Calculated properties

crystal & space group & case & method & remark & result \\
\hline
SrMn2Sb2 & P-3m1 & Si substituting for Sb, 1 in 12 & DFT-HSE06 & doubtful & net magnetic moment of the simulation cell (spin only) 0.000 μB; maximum atom-resolved spin moment 4.398 μB \\
Rb$_{2}$HgGeSe$_{4}$(100) & I$\bar{4}$ & 11.6 Å thick & DFT-HSE06 & - & VBM depth below vacuum 5.79 eV \\
Zr4BN2 & Cmcm & C substituting for N, 1 in 12 & DFT-r2SCAN & - & substitution energy 1.89 eV \\
Cs$_{2}$KMoF$_{6}$ & Fm$\bar{3}$m & neutral native Cs interstitial, 30-site supercell, all Δμ = 0 relative to the elemental phases & N12 & doubtful: it includes the strain energy of another functional's geometry & formation energy E$_{f}$ 4.36 eV \\
Hf$_{2}$Se$_{3}$(010) & P2$_{1}$/m & 7.3 Å thick & HISS & - & DOS near E$_{F}$ (about ±0.2 eV) 0.227 states/eV per atom \\
Hf$_{2}$AlSi$_{2}$(100) & Immm & 5.7 Å thick & HISS & - & calculated band gap E$_{g}$ 0.00 eV \\
Ag$_{3}$Cu & P4/nmm & - & DFT-PBEsol & - & K$_{0}$ 128 GPa \\
ordered Ba$_{0.5}$Sr$_{0.5}$Cl$_{2}$(11$\bar{2}$0) & R$\bar{3}$m & 5.0 Å thick & PBEsol+D3(BJ) & - & calculated smallest valence-to-conduction band gap at the same k-point 4.947 eV \\
SrPO$_{3}$F (strontium monofluorophosphate) & P2$_{1}$/c & neutral O vacancy defect (site 2 of 3), 24-site supercell, all Δμ = 0 relative to the elemental phases & MACE-MPA-0 (machine-learned potential) & - & formation energy E$_{f}$ 4.62 eV \\
TiSn$_{3}$S$_{8}$ & P$\bar{3}$m1 & Br dopant on a S site (site 3 of 4), 1/24 substitution & DFT (LDA) & doubtful & net magnetic moment of the simulation cell (spin only) 0.016 μB; maximum atom-resolved spin moment 0.001 μB \\
Ca3HfTi2Ir3Ga3 & Imm2 & - & DFT-HSE06 & doubtful & effective mass of electrons 0.94 mₑ \\
LiF$_{2}$H & P6$_{3}$/mmc & neutral Li vacancy defect, 32-atom simulation cell & DFT-PBEsol & - & net magnetic moment of the simulation cell (spin only) 0.999 μB; maximum atom-resolved spin moment 0.124 μB \\
Na$_{3}$MoCl$_{6}$ (sodium hexachloromolybdate(III)) & P$\bar{3}$1c & - & PBEsol+DMFT & - & max. long-lived d moment (PM state) 2.845 μB; largest instantaneous d-shell magnetic moment 3.025 μB \\
SrCa$_{2}$Pt$_{9}$ & R$\bar{3}$m & - & DFT-PBEsol & - & DOS near E$_{F}$ (about ±0.4 eV) 0.574 states/eV per atom \\
CaTiF6 & C2/m & (010) surface, 11.6 Å film & DFT-r2SCAN & - & VBM depth below vacuum 9.16 eV \\
Mg$_{9}$In$_{2}$Al & P4/mmm & Cd dopant on a Mg site (site 1 of 4), 1/36 substitution & DFT-r2SCAN & - & unit cell dimension a 4.441 angstrom; c-axis lattice parameter 13.19 angstrom; avg. dopant–NN distance (12 neighbors) 3.084 angstrom; relative variation of the volume per atom -0.204 % \\